Calculated properties

Calculations on a neutral Si-on-Ru antisite (site 1 of 4) in RuNiSi in Pm (24-atom cell, from the pure elements) with r2SCAN (remark: doubtful: it includes the strain energy of another functional's geometry) yield an E_form of 0.5 eV.
Calculations on As_{P}[0] in ordered InP₀.₂₅As₀.₇₅ in I4̄2m, #121 (32-atom cell, from the pure elements) with PET-OMAD-S (machine-learned potential) yield an E_form of 0.0 eV.
With PBEsol, we obtain for Csᵢ[0] in Cs₂HgGeCl₆ in Amm2, #38 (30-atom cell, from the pure elements) an E_form of -0.9 eV.
With PET-MAD-S 1.6 (machine-learned potential), we obtain for V_{Ba}[0] in BaAu₂ in P6/mmm, #191 (36-atom cell, Ba-rich) an E_form of 3.8 eV.
With PBEsol, we obtain for V_{Ba}[0] in Ba₂SrWO₆ in R3̄, #148 (30-atom cell, from the pure elements) an E_form of 8.6 eV.
Calculations on V_{N}[0] (site 1 of 2) in beta-silicon nitride (28-atom cell, Si-rich) with LDA yield an E_form of 3.7 eV.
With PBEsol, we obtain for a neutral Se vacancy in Cd3SSeTe in P3m1 (under -1.5% of biaxial strain in the (0001) plane (on the ordered crystal's own axes), 24-atom cell, from the pure elements) an E_form of 2.7 eV.
Calculations on Mgᵢ[0] in ordered Mg₀.₅Zn₀.₅Ag₃ in P4/mmm, #123 (32-atom cell, from the pure elements) with MACE-MPA-0 (machine-learned potential) yield an E_form of 0.9 eV.
Calculations on V_{P}[0] (site 1 of 4) in Ga₃P₂As in P1, #1 (24-atom cell, from the pure elements) with PBEsol yield an E_form of 2.8 eV.
Calculations on a neutral B interstitial in CsMnSb in P4/nmm (24-atom cell, from the pure elements) with LDA (remark: doubtful: it includes the strain energy of another functional's geometry) yield an E_form of 1.5 eV.
Calculations on As_{Ga}[0] (site 1 of 3) in Ga₅AlAs₆ in R3, #146 (24-atom cell, from the pure elements) with r²SCAN+rVV10 (remark: doubtful: it includes the strain energy of another functional's geometry) yield an E_form of 2.3 eV.
With PBE, we obtain for V_{Li}[0] (site 2 of 2) in ordered LiTa₀.₅Nb₀.₅O₃ in R3, #146 (40-atom cell, from the pure elements) an E_form of 5.0 eV.
With r²SCAN+rVV10, we obtain for V_{N}[0] in anti-ReO3 copper nitride (32-atom cell, N-rich) (remark: doubtful: it includes the strain energy of another functional's geometry) an E_form of 1.4 eV.
With MACE-MPA-0 (machine-learned potential), we obtain for a neutral As vacancy (site 3 of 4) in InGa5As6 in Pmm2 (24-atom cell, from the pure elements) an E_form of 2.2 eV.
Calculations on V_{Mo}[0] in 2H-molybdenum disulfide (24-atom cell, S-rich) with vdW-DF-cx (remark: doubtful: it includes the strain energy of another functional's geometry) yield an E_form of 3.5 eV.
With revPBE, we obtain for Zn_{Ca}[0] in Ca₂ZnN₂ in I4/mmm, #139 (25-atom cell, from the pure elements) (remark: doubtful: it includes the strain energy of another functional's geometry) an E_form of 2.5 eV.
Calculations on Zrᵢ[0] in BaZrTe₆ in Amm2, #38 (32-atom cell, from the pure elements) with LDA (remark: doubtful: it includes the strain energy of another functional's geometry) yield an E_form of -0.8 eV.
With PET-OMat-S (machine-learned potential), we obtain for Sn_{Se}[0] in TiSn₂Se₆ in R3̄, #148 (36-atom cell, from the pure elements) (remark: doubtful: it includes the strain energy of another functional's geometry) an E_form of 0.1 eV.
With PW91, we obtain for a neutral Be vacancy in RbBe2BO3F2 in R32 (36-atom cell, from the pure elements) (remark: doubtful: it includes the strain energy of another functional's geometry) an E_form of 10.1 eV.
With PET-OMat-S (machine-learned potential), we obtain for V_{In}[0] in ordered Sc₀.₆In₀.₄N in R3̄m, #166 (30-atom cell, from the pure elements) an E_form of 4.4 eV.
Calculations on V_{O}[0] (next to 2 Ga, 1 Mg and 1 Sc) in MgScGaO₄ in Imma, #74 (28-atom cell, from the pure elements) with SevenNet-l3i5 (machine-learned potential) yield an E_form of 5.7 eV.
Calculations on Se_{Te}[0] in ordered ZnSe₀.₅Te₀.₅ in P4̄m2, #115 (32-atom cell, from the pure elements) with RPBE (remark: doubtful: it includes the strain energy of another functional's geometry) yield an E_form of -0.7 eV.
Calculations on V_{Y}[0] in yttrium orthoaluminate in Imma, #74 (40-atom cell, from the pure elements) with SevenNet-0+D3(BJ) (machine-learned potential) yield an E_form of 12.2 eV.
With PET-OMat-S (machine-learned potential), we obtain for Hᵢ[0] in magnesium oxide in Fm3̄m, #225 (32-atom cell, Mg-rich) an E_form of 3.7 eV.
With r²SCAN+rVV10, we obtain for Nᵢ[0] in WC-type niobium nitride (36-atom cell, Nb-rich) (remark: doubtful: it includes the strain energy of another functional's geometry) an E_form of 8.0 eV.
Calculations on a neutral Hf-on-Zr antisite (site 1 of 2) in HfZr3CN3 in Pmmm (32-atom cell, from the pure elements) with PBE (remark: doubtful: it includes the strain energy of another functional's geometry) yield an E_form of -0.1 eV.
With r2SCAN, we obtain for a neutral F interstitial in Sc5GaN6 in P-3m1 (48-atom cell, from the pure elements) (remark: doubtful) an E_form of -0.8 eV.
Calculations on Sr_{Ba}[0] in BaSrZrNbO₆ in F4̄3m, #216 (40-atom cell, from the pure elements) with PET-OMAD-S (machine-learned potential) yield an E_form of 0.1 eV.
With PBEsol, we obtain for a neutral Y vacancy in Y3SiF5 in P-62m (27-atom cell, from the pure elements) an E_form of 2.0 eV.
With PBEsol, we obtain for V_{O}[0] (next to 3 Al and 1 Mg) in ordered MgGa₀.₅Al₁.₅O₄ in R3̄m, #166 (28-atom cell, from the pure elements) an E_form of 6.7 eV.
Calculations on Hᵢ[0] in Ag₂CuAl₃ in P3m1, #156 (24-atom cell, from the pure elements) with PBE yield an E_form of 0.8 eV.
With r2SCAN, we obtain for V_{N}[0] (next to 1 Ge and 2 Si) in ordered Ge₀.₅Si₂.₅N₄ in I4̄, #82 (28-atom cell, from the pure elements) (remark: doubtful: it includes the strain energy of another functional's geometry) an E_form of 4.5 eV.